zinc blende carborundum, Mg_Si, most favourable atomic arrangement for each defect charge by DD-r²SCAN (remark: not checked against measurements) => ε(2-/1-) − Ev 1.44 eV, pressure coefficient of ε(-1/-2) − EV 3 meV/GPa, rate of change with pressure of EC − ET for the (-1/-2) level -4 meV/GPa
HfO2 (Pca21), F on O's site next to a vacancy of O, in its lowest form at each charge by DD-r²SCAN (remark: not checked against measurements) => ε(0/1+) − Ev 5.52 eV, pressure coefficient of ε(+1/0) − EV 5 meV/GPa, rate of change with pressure of EC − ET for the (+1/0) level 6 meV/GPa
α-quartz SiO2 (P3221), C on Si's site by DFT-HSE06 (remark: the host's gap may be too narrow) => ε(2-/0) − Ev 7.33 eV, Ec − ε(2-/0) 0.50 eV
Te substituting for Mo in free-standing monolayer 2H-MoTe2 by DFT-HSE06 (remark: the defect holds the carrier little better than the perfect sheet does; such values missed their lab check) => ε(2-/1-) − Ev 1.64 eV, Ec − ε(2-/1-) -0.08 eV, Fermi-level position of the -1/-2 charge-state transition, with the vacuum level as zero -3.57 eV
Cr interstitial within a freestanding 2H-WSe2 monolayer by DFT-HSE06 (remark: the same atoms are lower as another defect; such values missed their lab check) => ε(1-/0) − Ev 1.75 eV, Ec − ε(1-/0) 0.33 eV, Fermi-level position of the 0/-1 charge-state transition, with the vacuum level as zero -3.72 eV
Au/2H-MoS2 (adatom on a free-standing monolayer, εxx = εyy = +2%) by DFT-HSE06 (remark: the carrier is lower when delocalised; such values missed their lab check) => ε(1-/0) − Ev 2.12 eV, Ec − ε(1-/0) -0.37 eV, Fermi-level position of the 0/-1 charge-state transition, with the vacuum level as zero -4.15 eV
β-trisilicon tetranitride, B_Si–H_i, total spin moment of 0 μB in the 0 charge state and 1 μB in the -1 charge state, with a metastable structure in the 0 charge state by DFT-HSE06 (remark: one charge is never the lowest (negative U)) => ε(1-/0) − Ev 4.79 eV, Ec − ε(1-/0) 0.98 eV
B-Ta2O5 (C2/c), interstitial Na by DFT-HSE06 (remark: a lower state may be missing; a less sure level; may be too deep; the host's gap is unsure; this method missed its lab check) => ε(0/1+) − Ev 4.66 eV, Ec − ε(0/1+) 0.10 eV
wurtzite gallium(III) nitride, K_Ga, most favourable atomic arrangement for each defect charge by DD-r²SCAN (remark: not checked against measurements) => ε(2-/1-) − Ev 1.94 eV, pressure coefficient of ε(-1/-2) − EV 4 meV/GPa, rate of change with pressure of EC − ET for the (-1/-2) level 33 meV/GPa
elemental silicon-I, S_Si, most favourable atomic arrangement for each defect charge by DFT-r2SCAN => ε(1+/2+) − Ev 0.20 eV, pressure coefficient of ε(+2/+1) − EV -2 meV/GPa, rate of change with pressure of EC − ET for the (+2/+1) level -16 meV/GPa; vs measured: Si (Fd-3m): defect level below the conduction band = 0.59 eV (for S, double donor, D+ to D2+, DLTS)
S vacancy in freestanding monolayer 1T-ZrS2 by DFT-HSE06 (remark: a shallow level, mostly set by the cell's size; depends on the cell's size; such values missed their lab check) => ε(1+/2+) − Ev 1.50 eV, Ec − ε(1+/2+) 0.55 eV, Fermi-level position of the +2/+1 charge-state transition, with the vacuum level as zero -5.61 eV, ε(0/1+) − Ev 1.81 eV, Ec − ε(0/1+) 0.24 eV, Fermi-level position of the +1/0 charge-state transition, with the vacuum level as zero -5.30 eV
corundum (aluminium oxide), C_Al–C_Al, most favourable atomic arrangement for each defect charge by DD-r²SCAN (remark: not checked against measurements) => ε(3+/4+) − Ev 1.12 eV, pressure coefficient of ε(+4/+3) − EV -18 meV/GPa, rate of change with pressure of EC − ET for the (+4/+3) level 68 meV/GPa
GeSi3 (P-4m2), interstitial Au, an ordered alloy by DFT-HSE06 (remark: a lower state may be missing; spin-orbit coupling matters here, and is left out; a less sure level; may be too deep; less sure for a partly filled d or f shell; a charge may not be stable; this method missed its lab check) => ε(0/1+) − Ev 0.76 eV, Ec − ε(0/1+) 0.16 eV, ε(1-/0) − Ev 0.83 eV, Ec − ε(1-/0) 0.10 eV
wurtzite aluminium nitride (P63mc, #186), Ge_Al–O_N, most favourable atomic arrangement for each defect charge by DD-r²SCAN (remark: not checked against measurements) => ε(2-/0) − Ev 5.96 eV, pressure coefficient of ε(0/-2) − EV 25 meV/GPa, rate of change with pressure of EC − ET for the (0/-2) level 19 meV/GPa
polar orthorhombic zirconium oxide, Ru_i by DD-RSH-CAM (remark: a lower state may be missing; less sure for a partly filled d or f shell; this method missed its lab check) => ε(3+/4+) − Ev 1.79 eV, Ec − ε(3+/4+) 4.68 eV, ε(2+/3+) − Ev 2.45 eV, Ec − ε(2+/3+) 4.01 eV, ε(0/2+) − Ev 4.42 eV, Ec − ε(0/2+) 2.05 eV
monoclinic arsenic(III) selenide, O_i by DD-RSH-CAM (remark: a lower state may be missing; this method missed its lab check) => ε(2-/0) − Ev 1.62 eV, Ec − ε(2-/0) 0.57 eV